Relaxed structures from a DFT study of these cases:
- a 2-atom Nb cluster on bare α-Al2O3(0001)
- a single Nb adatom on bare α-Al2O3(0001)
- a 3-atom Nb cluster on bare α-Al2O3(0001)
- a 4-atom Nb cluster on bare α-Al2O3(0001)
- a 5-atom Nb cluster on bare α-Al2O3(0001)
- a 6-atom Nb cluster on bare α-Al2O3(0001)

They can include metastable forms and reference structures, such as a clean host or a free molecule. Learned potentials proposed many of the starting structures, and made any amorphous part.

A slab (Al56NbO84, net moment 1 μB), relaxed in r2SCAN+rVV10 with the first 35 atoms held:
141
Lattice="12.5758 0 0 -6.2879 10.891 0 0 0 25.3" pbc="T T F"
Al 0.001 0 2
Al 8.085 1.556 2
Al 3.594 3.112 2
Al -0.897 4.668 2
Al 7.187 6.224 2
Al 2.696 7.78 2
Al -1.796 9.336 2
O 11.002 0.59 2.137
O 1.299 1.069 2.137
O 3.871 1.453 2.137
O 6.511 2.146 2.137
O 9.383 2.625 2.137
O -0.621 3.009 2.137
O 2.019 3.702 2.137
O 4.892 4.181 2.137
O 7.464 4.565 2.137
O -2.472 5.258 2.137
O 0.401 5.737 2.137
O 2.972 6.121 2.137
O 5.612 6.814 2.137
O -4.091 7.293 2.137
O -1.519 7.677 2.137
O 1.121 8.369 2.137
O 3.994 8.848 2.137
O 6.565 9.233 2.137
O -3.37 9.925 2.137
O -0.498 10.404 2.137
O 2.074 10.789 2.137
Al 5.39 1.038 3.002
Al 0.899 2.593 3.002
Al 8.984 4.149 3.002
Al 4.492 5.705 3.002
Al 0.001 7.261 3.002
Al -4.49 8.817 3.002
Al 3.594 10.373 3.002
Al 2.701 0.515 3.284
Al 10.772 2.076 3.274
Al 6.291 3.633 3.284
Al 1.803 5.192 3.284
Al -2.696 6.745 3.287
Al 5.387 8.293 3.285
Al 0.9 9.852 3.287
O 4.275 0.062 4.286
O 6.788 0.558 4.274
O 9.598 0.928 4.265
O -0.198 1.61 4.281
O 2.304 2.119 4.294
O 5.105 2.487 4.278
O 7.868 3.179 4.264
O 10.402 3.677 4.279
O 0.611 4.047 4.276
O 3.366 4.714 4.298
O 5.885 5.23 4.278
O 8.698 5.608 4.285
O -1.114 6.299 4.276
O 1.401 6.785 4.285
O 4.199 7.146 4.276
O 6.974 7.851 4.29
O -3.091 8.351 4.29
O -0.287 8.716 4.289
O 2.477 9.393 4.284
O 4.99 9.882 4.269
O -4.779 10.293 4.304
Al 8.082 1.556 5.146
Al 3.624 3.1 5.199
Al -0.899 4.703 5.169
Al 7.175 6.226 5.189
Al 2.7 7.771 5.19
Al -1.791 9.34 5.191
Al 6.256 10.861 5.161
Al 0.913 2.603 5.492
Al 5.399 1.031 5.595
Al 8.97 4.172 5.604
Al 4.489 5.707 5.597
Al 0.008 7.279 5.598
Al -4.481 8.817 5.602
Al 3.571 10.347 5.61
O 11.201 0.479 6.415
O 9.195 2.515 6.389
O 7.453 4.79 6.448
O 8.368 0.126 6.463
O 3.893 1.66 6.483
O 6.688 2.04 6.463
O -0.567 3.187 6.469
O 2.129 3.554 6.542
O 4.694 4.08 6.489
O -2.268 5.127 6.476
O 0.213 5.652 6.473
O 2.978 6.322 6.49
O 5.781 6.707 6.486
O 8.31 7.197 6.496
O -1.507 7.881 6.499
O 1.303 8.268 6.496
O 3.813 8.729 6.456
O 6.585 9.475 6.479
O -3.198 9.825 6.503
O -0.673 10.311 6.494
O 1.095 1.105 6.621
Al 10.743 2.061 7.244
Al 2.733 0.517 7.545
Al 6.327 3.637 7.482
Al 1.793 5.216 7.515
Al -2.703 6.709 7.516
Al 5.376 8.305 7.493
Al 0.944 9.871 7.509
Al 8.089 1.579 7.72
Al 3.632 3.107 7.809
Al -0.911 4.673 7.765
Al 7.218 6.198 7.78
Al 2.711 7.826 7.785
Al -1.777 9.324 7.773
Al 6.244 10.87 7.792
Al 0.948 2.577 8.146
O 9.67 1.129 8.524
O 10.511 3.483 8.546
O 7.004 0.471 8.636
O -0.448 1.59 8.63
O 2.493 2.002 8.628
O 5.153 2.69 8.641
O 7.739 3.106 8.555
O 0.607 4.214 8.575
O 3.203 4.645 8.628
O 6.072 5.111 8.632
O 8.731 5.73 8.626
O 1.582 6.693 8.642
O 4.219 7.369 8.643
O 6.795 7.744 8.622
O -2.911 8.22 8.642
O -0.255 8.925 8.644
O 2.35 9.36 8.63
O 5.111 9.794 8.596
O -4.787 10.474 8.64
O -1.29 6.176 8.655
O -2.164 10.848 8.657
Al 5.421 1.033 8.802
Al 4.502 5.713 8.772
Al 0.002 7.264 8.788
Al -4.487 8.815 8.785
Al 8.967 4.117 9.257
Al 3.608 10.378 9.264
Nb 10.652 2.053 10.172

A slab (Al56NbO84, net moment 3 μB), relaxed in r2SCAN+rVV10 with the first 35 atoms held:
141
Lattice="12.5758 0 0 -6.2879 10.891 0 0 0 25.3" pbc="T T F"
Al 0.001 0 2
Al 8.085 1.556 2
Al 3.594 3.112 2
Al -0.897 4.668 2
Al 7.187 6.224 2
Al 2.696 7.78 2
Al -1.796 9.336 2
O 11.002 0.59 2.137
O 1.299 1.069 2.137
O 3.871 1.453 2.137
O 6.511 2.146 2.137
O 9.383 2.625 2.137
O -0.621 3.009 2.137
O 2.019 3.702 2.137
O 4.892 4.181 2.137
O 7.464 4.565 2.137
O -2.472 5.258 2.137
O 0.401 5.737 2.137
O 2.972 6.121 2.137
O 5.612 6.814 2.137
O -4.091 7.293 2.137
O -1.519 7.677 2.137
O 1.121 8.369 2.137
O 3.994 8.848 2.137
O 6.565 9.233 2.137
O -3.37 9.925 2.137
O -0.498 10.404 2.137
O 2.074 10.789 2.137
Al 5.39 1.038 3.002
Al 0.899 2.593 3.002
Al 8.984 4.149 3.002
Al 4.492 5.705 3.002
Al 0.001 7.261 3.002
Al -4.49 8.817 3.002
Al 3.594 10.373 3.002
Al 2.695 0.516 3.287
Al 10.781 2.076 3.286
Al 6.291 3.623 3.276
Al 1.79 5.188 3.283
Al -2.688 6.742 3.285
Al 5.391 8.304 3.285
Al 0.896 9.855 3.285
O 4.271 0.062 4.284
O 6.788 0.56 4.27
O 9.598 0.934 4.276
O -0.217 1.616 4.287
O 2.289 2.11 4.274
O 5.093 2.502 4.281
O 7.873 3.18 4.269
O 10.39 3.671 4.284
O 0.611 4.045 4.281
O 3.378 4.728 4.275
O 5.893 5.245 4.281
O 8.71 5.602 4.272
O -1.102 6.287 4.276
O 1.421 6.782 4.296
O 4.201 7.159 4.293
O 6.952 7.828 4.304
O -3.098 8.337 4.289
O -0.284 8.705 4.279
O 2.481 9.402 4.279
O 4.996 9.895 4.284
O -4.786 10.261 4.289
Al 12.572 0.001 5.189
Al 8.088 1.555 5.154
Al 3.565 3.093 5.167
Al -0.892 4.675 5.183
Al 7.226 6.209 5.164
Al 2.691 7.81 5.198
Al -1.792 9.327 5.187
Al 4.477 5.711 5.495
Al 5.379 1.019 5.609
Al 0.883 2.588 5.596
Al 9.014 4.142 5.608
Al 0.003 7.26 5.597
Al -4.495 8.823 5.603
Al 3.594 10.383 5.596
O 6.702 2.046 6.409
O 7.463 4.786 6.43
O -0.687 10.285 6.449
O 8.366 0.109 6.465
O 11.172 0.484 6.492
O 1.115 0.974 6.494
O 3.874 1.692 6.466
O 9.185 2.522 6.475
O -0.621 3.217 6.49
O 2.186 3.582 6.468
O 4.71 4.14 6.469
O -2.279 5.159 6.459
O 0.224 5.64 6.486
O 3.042 6.293 6.536
O 8.269 7.185 6.479
O -1.51 7.878 6.484
O 1.308 8.251 6.487
O 3.804 8.764 6.481
O 6.565 9.431 6.5
O -3.199 9.819 6.493
O 5.689 6.62 6.615
Al 6.305 3.607 7.272
Al 2.727 0.524 7.513
Al 10.754 2.095 7.498
Al 1.779 5.171 7.512
Al -2.687 6.734 7.484
Al 5.374 8.33 7.541
Al 0.874 9.886 7.484
Al 8.068 1.547 7.732
Al 0.005 0.017 7.77
Al 3.581 3.094 7.759
Al -0.925 4.664 7.769
Al 7.224 6.198 7.788
Al 2.681 7.815 7.806
Al -1.788 9.376 7.779
Al 4.485 5.749 8.161
O 5.163 2.684 8.542
O 4.143 0.024 8.625
O 6.915 0.482 8.558
O 9.575 1.161 8.637
O -0.412 1.534 8.64
O 2.473 2.013 8.649
O 7.687 3.137 8.582
O -2.058 3.574 8.63
O 0.607 4.248 8.637
O 3.23 4.642 8.572
O 6.042 5.034 8.627
O 8.726 5.765 8.605
O -1.301 6.191 8.638
O 1.562 6.677 8.625
O 4.209 7.379 8.623
O 6.8 7.731 8.637
O -2.916 8.234 8.62
O -0.275 8.926 8.633
O 2.283 9.342 8.639
O -4.764 10.478 8.641
O 5.164 9.813 8.654
Al 0.892 2.593 8.798
Al -0.01 7.267 8.785
Al -4.489 8.818 8.798
Al 3.585 10.4 8.814
Al 9.014 4.172 9.193
Al 5.419 1.041 9.255
Nb 6.353 3.518 10.199

A slab (Al56NbO84, net moment 1 μB), relaxed in PBEsol with the first 35 atoms held:
141
Lattice="12.5758 0 0 -6.2879 10.891 0 0 0 25.3" pbc="T T F"
Al 0.001 0 2
Al 8.085 1.556 2
Al 3.594 3.112 2
Al -0.897 4.668 2
Al 7.187 6.224 2
Al 2.696 7.78 2
Al -1.796 9.336 2
O 11.002 0.59 2.137
O 1.299 1.069 2.137
O 3.871 1.453 2.137
O 6.511 2.146 2.137
O 9.383 2.625 2.137
O -0.621 3.009 2.137
O 2.019 3.702 2.137
O 4.892 4.181 2.137
O 7.464 4.565 2.137
O -2.472 5.258 2.137
O 0.401 5.737 2.137
O 2.972 6.121 2.137
O 5.612 6.814 2.137
O -4.091 7.293 2.137
O -1.519 7.677 2.137
O 1.121 8.369 2.137
O 3.994 8.848 2.137
O 6.565 9.233 2.137
O -3.37 9.925 2.137
O -0.498 10.404 2.137
O 2.074 10.789 2.137
Al 5.39 1.038 3.002
Al 0.899 2.593 3.002
Al 8.984 4.149 3.002
Al 4.492 5.705 3.002
Al 0.001 7.261 3.002
Al -4.49 8.817 3.002
Al 3.594 10.373 3.002
Al 2.701 0.515 3.296
Al 10.773 2.076 3.285
Al 6.29 3.633 3.295
Al 1.803 5.193 3.296
Al -2.696 6.745 3.299
Al 5.386 8.292 3.298
Al 0.901 9.852 3.298
O 4.273 0.062 4.297
O 6.784 0.555 4.281
O 9.601 0.927 4.272
O -0.198 1.611 4.288
O 2.305 2.116 4.303
O 5.105 2.487 4.288
O 7.864 3.182 4.269
O 10.402 3.676 4.285
O 0.614 4.05 4.283
O 3.365 4.716 4.308
O 5.883 5.229 4.288
O 8.699 5.61 4.296
O -1.114 6.303 4.285
O 1.402 6.784 4.296
O 4.202 7.146 4.286
O 6.973 7.851 4.303
O -3.091 8.348 4.302
O -0.285 8.716 4.3
O 2.475 9.393 4.293
O 4.99 9.879 4.28
O -4.775 10.291 4.316
Al 8.08 1.555 5.152
Al 3.623 3.102 5.214
Al -0.899 4.704 5.178
Al 7.172 6.225 5.207
Al 2.703 7.771 5.207
Al -1.791 9.339 5.207
Al 6.259 10.86 5.175
Al 0.915 2.602 5.503
Al 5.397 1.03 5.609
Al 8.967 4.177 5.616
Al 4.489 5.708 5.609
Al 0.01 7.28 5.612
Al -4.481 8.813 5.618
Al 3.57 10.346 5.625
O 11.206 0.478 6.43
O 9.188 2.518 6.389
O 8.365 0.128 6.477
O 3.891 1.657 6.505
O 6.682 2.041 6.48
O -0.563 3.189 6.475
O 4.693 4.082 6.51
O 7.451 4.791 6.465
O -2.265 5.125 6.493
O 0.216 5.654 6.494
O 2.983 6.321 6.514
O 5.778 6.705 6.513
O 8.313 7.195 6.524
O -1.504 7.876 6.523
O 1.303 8.269 6.521
O 3.815 8.729 6.475
O 6.587 9.472 6.505
O -3.201 9.822 6.528
O -0.674 10.313 6.517
O 1.091 1.107 6.646
O 2.128 3.553 6.561
Al 10.738 2.068 7.234
Al 6.328 3.638 7.51
Al 1.794 5.219 7.544
Al 5.376 8.307 7.527
Al 0.95 9.874 7.54
Al 2.73 0.516 7.576
Al -2.702 6.698 7.552
Al 8.087 1.583 7.737
Al 3.631 3.106 7.837
Al -0.909 4.667 7.785
Al 7.227 6.187 7.818
Al 2.715 7.837 7.819
Al -1.776 9.32 7.802
Al 6.237 10.873 7.824
Al 0.954 2.584 8.162
O 9.681 1.137 8.519
O 10.515 3.455 8.547
O 7.734 3.103 8.584
O 0.608 4.22 8.61
O 5.11 9.795 8.638
O 7.017 0.469 8.671
O -0.449 1.605 8.681
O 2.495 1.998 8.667
O 5.154 2.697 8.675
O 3.193 4.641 8.662
O 6.078 5.101 8.67
Al 4.501 5.715 8.739
O 8.741 5.708 8.667
O -1.295 6.164 8.692
O 1.593 6.692 8.678
O 4.221 7.382 8.684
O 6.79 7.735 8.66
O -2.901 8.208 8.68
O -0.251 8.936 8.68
O 2.352 9.371 8.669
O -4.79 10.485 8.676
O -2.174 10.842 8.694
Al 5.423 1.03 8.788
Al 0.002 7.263 8.767
Al -4.485 8.814 8.762
Al 8.982 4.083 9.319
Al 3.608 10.398 9.331
Nb 10.647 2.03 10.152

A slab (Al56NbO84, net moment 1 μB), relaxed in rev-vdW-DF2 with the first 35 atoms held:
141
Lattice="12.5758 0 0 -6.2879 10.891 0 0 0 25.3" pbc="T T F"
Al 0.001 0 2
Al 8.085 1.556 2
Al 3.594 3.112 2
Al -0.897 4.668 2
Al 7.187 6.224 2
Al 2.696 7.78 2
Al -1.796 9.336 2
O 11.002 0.59 2.137
O 1.299 1.069 2.137
O 3.871 1.453 2.137
O 6.511 2.146 2.137
O 9.383 2.625 2.137
O -0.621 3.009 2.137
O 2.019 3.702 2.137
O 4.892 4.181 2.137
O 7.464 4.565 2.137
O -2.472 5.258 2.137
O 0.401 5.737 2.137
O 2.972 6.121 2.137
O 5.612 6.814 2.137
O -4.091 7.293 2.137
O -1.519 7.677 2.137
O 1.121 8.369 2.137
O 3.994 8.848 2.137
O 6.565 9.233 2.137
O -3.37 9.925 2.137
O -0.498 10.404 2.137
O 2.074 10.789 2.137
Al 5.39 1.038 3.002
Al 0.899 2.593 3.002
Al 8.984 4.149 3.002
Al 4.492 5.705 3.002
Al 0.001 7.261 3.002
Al -4.49 8.817 3.002
Al 3.594 10.373 3.002
Al 2.701 0.515 3.304
Al 10.773 2.077 3.293
Al 6.29 3.634 3.303
Al 1.803 5.193 3.304
Al -2.696 6.745 3.307
Al 5.386 8.292 3.305
Al 0.9 9.852 3.306
O 4.273 0.062 4.306
O 6.787 0.554 4.292
O 9.6 0.929 4.282
O -0.2 1.61 4.3
O 2.306 2.115 4.315
O 5.107 2.488 4.296
O 7.865 3.182 4.279
O 10.402 3.676 4.295
O 0.614 4.049 4.293
O 3.364 4.715 4.318
O 5.885 5.229 4.298
O 8.699 5.61 4.305
O -1.116 6.301 4.295
O 1.402 6.783 4.304
O 4.201 7.148 4.296
O 6.972 7.853 4.311
O -3.091 8.348 4.311
O -0.285 8.717 4.309
O 2.475 9.393 4.303
O 4.989 9.879 4.288
O -4.776 10.295 4.326
Al 8.08 1.557 5.166
Al 3.626 3.101 5.224
Al -0.897 4.703 5.19
Al 7.173 6.228 5.217
Al 2.7 7.77 5.217
Al -1.791 9.338 5.217
Al 6.257 10.859 5.186
Al 0.916 2.603 5.523
Al 5.399 1.028 5.628
Al 8.967 4.177 5.629
Al 4.49 5.708 5.632
Al 0.007 7.279 5.633
Al -4.48 8.815 5.638
Al 3.569 10.346 5.639
O 9.19 2.518 6.412
O 8.366 0.126 6.499
O 11.203 0.48 6.451
O 3.89 1.657 6.521
O 6.685 2.042 6.497
O -0.569 3.188 6.496
O 4.698 4.078 6.527
O 7.45 4.789 6.485
O -2.269 5.128 6.513
O 0.216 5.65 6.509
O 2.976 6.322 6.529
O 5.783 6.712 6.528
O 8.314 7.194 6.538
O -1.511 7.877 6.539
O 1.303 8.271 6.535
O 3.817 8.729 6.495
O 6.583 9.474 6.52
O -3.198 9.828 6.544
O -0.67 10.307 6.534
O 2.131 3.558 6.582
O 1.096 1.107 6.673
Al 10.738 2.067 7.262
Al 6.329 3.637 7.527
Al 5.377 8.307 7.543
Al 2.735 0.515 7.592
Al 1.794 5.22 7.557
Al -2.704 6.704 7.566
Al 0.946 9.871 7.555
Al 8.086 1.582 7.76
Al -0.91 4.67 7.806
Al 7.223 6.193 7.835
Al 2.712 7.832 7.836
Al -1.775 9.32 7.82
Al 6.24 10.869 7.844
Al 3.637 3.108 7.855
Al 0.958 2.58 8.211
O 9.678 1.132 8.557
O 7.736 3.103 8.612
O 10.511 3.463 8.583
O 0.607 4.22 8.636
O 7.011 0.47 8.699
O -0.447 1.6 8.706
O 2.504 1.999 8.696
O 5.155 2.694 8.705
O 3.199 4.643 8.691
O 6.075 5.107 8.698
O 8.737 5.717 8.693
O -1.292 6.168 8.72
O 1.588 6.692 8.706
O 4.22 7.375 8.71
O 6.794 7.739 8.69
O -2.906 8.214 8.709
O -0.255 8.928 8.71
O 2.349 9.364 8.694
O 5.108 9.795 8.665
O -4.789 10.48 8.707
O -2.166 10.842 8.722
Al 5.423 1.032 8.887
Al 4.501 5.713 8.859
Al 0.002 7.26 8.875
Al -4.486 8.815 8.873
Al 8.976 4.095 9.351
Al 3.602 10.387 9.365
Nb 10.645 2.034 10.205

A slab (Al56Nb2O84, net moment 2 μB), relaxed in r2SCAN+rVV10 with the first 35 atoms held:
142
Lattice="12.5758 0 0 -6.2879 10.891 0 0 0 25.3" pbc="T T F"
Al 0.001 0 2
Al 8.085 1.556 2
Al 3.594 3.112 2
Al -0.897 4.668 2
Al 7.187 6.224 2
Al 2.696 7.78 2
Al -1.796 9.336 2
O 11.002 0.59 2.137
O 1.299 1.069 2.137
O 3.871 1.453 2.137
O 6.511 2.146 2.137
O 9.383 2.625 2.137
O -0.621 3.009 2.137
O 2.019 3.702 2.137
O 4.892 4.181 2.137
O 7.464 4.565 2.137
O -2.472 5.258 2.137
O 0.401 5.737 2.137
O 2.972 6.121 2.137
O 5.612 6.814 2.137
O -4.091 7.293 2.137
O -1.519 7.677 2.137
O 1.121 8.369 2.137
O 3.994 8.848 2.137
O 6.565 9.233 2.137
O -3.37 9.925 2.137
O -0.498 10.404 2.137
O 2.074 10.789 2.137
Al 5.39 1.038 3.002
Al 0.899 2.593 3.002
Al 8.984 4.149 3.002
Al 4.492 5.705 3.002
Al 0.001 7.261 3.002
Al -4.49 8.817 3.002
Al 3.594 10.373 3.002
Al 2.7 0.521 3.28
Al 10.781 2.082 3.279
Al 6.29 3.633 3.289
Al 1.794 5.182 3.286
Al -2.696 6.742 3.287
Al 5.394 8.293 3.285
Al 0.895 9.854 3.285
O 4.292 0.068 4.276
O 6.807 0.559 4.293
O 9.589 0.932 4.281
O -0.226 1.614 4.27
O 2.307 2.126 4.279
O 5.107 2.493 4.288
O 7.864 3.176 4.279
O 10.379 3.671 4.275
O 0.61 4.044 4.286
O 3.377 4.746 4.288
O 5.887 5.239 4.288
O 8.692 5.596 4.277
O -1.113 6.283 4.284
O 1.395 6.774 4.281
O 4.196 7.184 4.311
O 6.968 7.841 4.28
O -3.085 8.332 4.272
O -0.278 8.712 4.282
O 2.491 9.388 4.299
O 4.99 9.898 4.272
O -4.769 10.264 4.258
Al -6.265 10.881 5.116
Al 8.086 1.578 5.19
Al 3.599 3.131 5.183
Al -0.911 4.663 5.183
Al 7.191 6.224 5.189
Al 2.655 7.755 5.185
Al -1.789 9.33 5.169
Al 3.598 10.383 5.517
Al 5.405 1.033 5.585
Al 0.893 2.616 5.608
Al 8.977 4.165 5.593
Al 4.502 5.721 5.605
Al -0.013 7.248 5.601
Al -4.482 8.791 5.612
O 1.119 0.964 6.4
O 6.566 9.454 6.438
O -3.161 9.819 6.405
O 8.415 0.078 6.514
O 11.151 0.466 6.49
O 3.878 1.666 6.476
O 6.687 2.026 6.489
O 9.188 2.537 6.467
O -0.633 3.216 6.46
O 2.207 3.582 6.494
O 4.702 4.095 6.491
O 7.464 4.771 6.483
O -2.302 5.145 6.486
O 0.222 5.63 6.483
O 2.996 6.361 6.503
O 5.786 6.722 6.503
O 8.301 7.168 6.454
O -1.511 7.881 6.478
O 1.304 8.248 6.472
O -0.678 10.313 6.491
O 3.852 8.899 6.633
Al 2.714 0.498 7.315
Al 10.774 2.098 7.463
Al 6.28 3.643 7.484
Al 1.776 5.162 7.511
Al -2.715 6.756 7.5
Al 0.877 9.831 7.513
Al 0.065 0.01 7.636
Al 5.474 8.306 7.55
Al 8.092 1.559 7.791
Al 3.542 3.092 7.792
Al -0.892 4.655 7.767
Al 7.205 6.258 7.785
Al 2.688 7.769 7.813
Al -1.844 9.31 7.764
Al 3.607 10.327 8.215
O -4.674 10.429 8.45
O 6.96 0.446 8.629
O 9.641 1.107 8.569
O -0.353 1.534 8.56
O 5.083 2.689 8.63
O 7.68 3.08 8.639
O -2.019 3.547 8.635
O 0.619 4.215 8.619
O 3.19 4.631 8.649
O 6.07 5.127 8.629
O 8.707 5.797 8.643
O -1.305 6.183 8.632
O 1.557 6.661 8.647
O 6.847 7.792 8.641
O -2.979 8.233 8.595
O -0.31 8.909 8.634
O 2.284 9.307 8.621
O -2.224 10.874 8.61
O 2.389 1.944 8.686
O 4.237 7.378 8.653
O 5.242 9.893 8.696
Al 5.391 1.033 8.764
Al 8.984 4.144 8.801
Al 4.493 5.708 8.779
Al -0.018 7.255 8.824
Al 0.839 2.652 9.304
Al -4.475 8.817 9.31
Nb 2.046 0.453 10.357
Nb -0.275 0.477 10.479

A slab (Al56Nb2O84, net moment 2 μB), relaxed in r2SCAN+rVV10 with the first 35 atoms held:
142
Lattice="12.5758 0 0 -6.2879 10.891 0 0 0 25.3" pbc="T T F"
Al 0.001 0 2
Al 8.085 1.556 2
Al 3.594 3.112 2
Al -0.897 4.668 2
Al 7.187 6.224 2
Al 2.696 7.78 2
Al -1.796 9.336 2
O 11.002 0.59 2.137
O 1.299 1.069 2.137
O 3.871 1.453 2.137
O 6.511 2.146 2.137
O 9.383 2.625 2.137
O -0.621 3.009 2.137
O 2.019 3.702 2.137
O 4.892 4.181 2.137
O 7.464 4.565 2.137
O -2.472 5.258 2.137
O 0.401 5.737 2.137
O 2.972 6.121 2.137
O 5.612 6.814 2.137
O -4.091 7.293 2.137
O -1.519 7.677 2.137
O 1.121 8.369 2.137
O 3.994 8.848 2.137
O 6.565 9.233 2.137
O -3.37 9.925 2.137
O -0.498 10.404 2.137
O 2.074 10.789 2.137
Al 5.39 1.038 3.002
Al 0.899 2.593 3.002
Al 8.984 4.149 3.002
Al 4.492 5.705 3.002
Al 0.001 7.261 3.002
Al -4.49 8.817 3.002
Al 3.594 10.373 3.002
Al 2.696 0.521 3.285
Al 10.783 2.075 3.279
Al 6.286 3.632 3.282
Al 1.798 5.185 3.286
Al -2.697 6.74 3.286
Al 5.393 8.299 3.288
Al 0.9 9.853 3.276
O 4.268 0.065 4.273
O 6.785 0.559 4.261
O 9.602 0.933 4.26
O -0.211 1.621 4.278
O 2.295 2.123 4.276
O 5.099 2.494 4.279
O 7.871 3.182 4.264
O 10.384 3.672 4.278
O 0.609 4.054 4.283
O 3.379 4.734 4.285
O 5.893 5.229 4.288
O 8.692 5.601 4.29
O -1.111 6.286 4.284
O 1.405 6.785 4.288
O 4.212 7.156 4.284
O 6.974 7.837 4.293
O -3.085 8.33 4.295
O -0.29 8.703 4.282
O 2.482 9.387 4.282
O 4.998 9.893 4.29
O -4.777 10.264 4.286
Al 8.085 1.56 5.099
Al 0.009 0.008 5.182
Al 3.586 3.114 5.182
Al -0.905 4.665 5.176
Al 7.183 6.215 5.193
Al 2.714 7.771 5.179
Al -1.803 9.344 5.174
Al 5.369 1.055 5.602
Al 0.907 2.596 5.585
Al 8.984 4.155 5.604
Al 4.494 5.701 5.591
Al -0.004 7.25 5.558
Al -4.495 8.809 5.597
Al 3.617 10.369 5.599
O 8.363 0.109 6.397
O 6.703 2.055 6.428
O 9.202 2.512 6.446
O -0.701 10.282 6.407
O 11.182 0.492 6.467
O 1.114 0.979 6.485
O 3.855 1.675 6.451
O -0.605 3.223 6.469
O 2.19 3.598 6.481
O 4.708 4.087 6.488
O 7.467 4.749 6.499
O -2.285 5.151 6.463
O 0.223 5.668 6.5
O 2.99 6.339 6.487
O 5.779 6.691 6.507
O 8.303 7.183 6.501
O -1.46 7.869 6.546
O 1.286 8.26 6.486
O 3.79 8.751 6.493
O 6.569 9.436 6.489
O -3.195 9.8 6.485
Al 0.88 9.872 7.278
Al 10.785 2.08 7.441
Al 2.712 0.53 7.491
Al 6.268 3.596 7.486
Al 1.812 5.192 7.486
Al -2.705 6.717 7.507
Al 5.386 8.312 7.503
Al 8.077 1.54 7.605
Al 12.561 0 7.765
Al 3.609 3.089 7.771
Al -0.912 4.663 7.757
Al 7.196 6.192 7.782
Al 2.707 7.831 7.783
Al -1.798 9.382 7.781
O 6.869 0.418 8.407
O 4.122 0.02 8.597
O 9.567 1.128 8.605
O -0.421 1.529 8.625
O 2.463 2.01 8.636
O 5.128 2.648 8.608
O -2.037 3.546 8.581
O 0.617 4.259 8.619
O 3.203 4.636 8.623
O 6.073 5.082 8.649
O 8.706 5.741 8.649
O -1.313 6.176 8.639
O 1.575 6.715 8.614
Al -0.026 7.266 8.558
O 6.794 7.734 8.636
O -2.909 8.232 8.634
O 5.144 9.798 8.625
O -4.771 10.476 8.624
O 7.715 2.968 8.698
Al 4.5 5.709 8.744
O 4.207 7.378 8.655
O -0.233 8.965 8.655
O 2.289 9.43 8.66
Al 0.887 2.598 8.766
Al -4.49 8.818 8.776
Al 8.997 4.103 9.036
Al 5.369 1.054 9.251
Al 3.675 10.409 9.261
Nb 1.125 10.453 10.268
Nb 8.498 1.539 10.51
